Computed values

Formula  Symmetry  Method  Result
ordered HfS0.5Se1.5  C2/m, monoclinic  r²SCAN+D3(BJ)  mh* (harmonic average over directions) 0.284 m_0; polycrystalline shear modulus in the Voigt-Reuss-Hill approximation 24.53 GPa; Hill Young's modulus EH 59.44 GPa; isotropic Poisson ratio (VRH) 0.211
NaSr2O6I  Fm-3m, cubic  PBEsol  highest Γ-point phonon frequency of the simulation cell 758.7 cm^-1